First-principles data

N dangling bond (backed by two Si) with added H near the interface of SiO2 on Si3N4, at a depth of 5.1 Å in amorphous Si3N4 from interface 1 by HSE06 (remark: one site in one model; shallow levels aren't counted; a lower structure may be missing) → stable charge across the gap of amorphous Si3N4 0.00 e